Simulation summary

We ran LDA on a (100) film of PdAg4Sn (about 9 Å thick (on the ordered crystal's own axes)) (remark: doubtful) and found that its density of states N(E) averaged over approximately E_F ± 0.2 eV is 0.237 states/eV per atom.

When neutral Li at an interstitial site (Li_i) in SnSiO3 (R-3) (30-atom cell, from the pure elements) is calculated with HSE (remark: doubtful: it includes the strain energy of another functional's geometry), the E_form is 0.71 eV.

We ran PET-OMAD-S (machine-learned potential) on In5GaN3PAs2 (Cm) and found that its v_L (polycrystal) is 4.602 km s⁻¹, its transverse acoustic velocity v_T in polycrystalline form is 2.314 km s⁻¹ and its Θ_D (elastic) is 284.2 K.

We ran r²SCAN+D3(BJ) on Hf3SnSe8 (P2/m) and found that its calculated energy gap between occupied and unoccupied states is 0.126 eV.

When ScIn4N5 (Cm) is calculated with GGA-PBEsol, the orientationally averaged effective hole mass (harmonic average) is 0.769 m0, the G_H is 48.58 GPa, the E_VRH is 130.4 GPa, the ν (Hill average) is 0.343 and the v_L (polycrystal) is 5.688 km s⁻¹.

We ran r²SCAN on a neutral Mn vacancy in SrCuMnSe3 (Cmcm) (36-atom cell, from the pure elements) and found that its E_form is 2.66 eV.

When the (0001) surface of hexagonal TbH3O3 (P63/m) (7.0 Å film) is calculated with r²SCAN, the ionization energy is 2.91 eV.

When a neutral Bi-site vacancy (VBi) (8-fold site) in Bi3O4Br (P4/mmm) (32-atom cell) is calculated with LDA, the calculated widest gap in the density of states around E_F is 0.542 eV and the calculated energy gap between occupied and unoccupied states is 0.000 eV.

We ran vdW-DF3-opt2 on CsBaTeF (P4/nmm) and found that its cell volume per atom is 33.5 A^3/atom.

When AlInGe2O7 (Imma) is calculated with TM, the CBM effective mass is 0.24 m0.

We ran r²SCAN on Cd at the Ti position (CdTi) in geikielite (MgTiO3) (R-3) (12.5% Cd) and found that its net μ_spin per cell is 2 Bohr magnetons and its maximum atom-resolved spin moment is 0.367 Bohr magnetons.

We ran GGA-PBEsol on the (11-20) BaSrF2 surface (R-3m) (8.8 Å film) and found that its density of states N(E) averaged over approximately E_F ± 0.2 eV is 0.332 states/eV per atom.